{"compound": "Pd3Bi2Te2", "space_group": "C2/m", "method": "r2SCAN", "plasma frequency [eV]": 3.29, "Fermi velocity v_F (rms) [×10⁵ m/s]": 6.08, "interconnect figure of merit ρλ [×10⁻¹⁶ Ω m²]": 28.6, "smallest intraband plasma frequency [eV]": 3.17, "maximum Drude plasma frequency [eV]": 3.44, "resistivity–mean free path product along the best axis [×10⁻¹⁶ Ω m²]": 26.6}
{"compound": "PdPt2Au8", "space_group": "C2/m", "method": "r2SCAN", "plasma frequency [eV]": 5.37, "Fermi velocity v_F (rms) [×10⁵ m/s]": 8.17, "interconnect figure of merit ρλ [×10⁻¹⁶ Ω m²]": 15.0, "smallest intraband plasma frequency [eV]": 4.85, "maximum Drude plasma frequency [eV]": 6.15, "resistivity–mean free path product along the best axis [×10⁻¹⁶ Ω m²]": 12.1}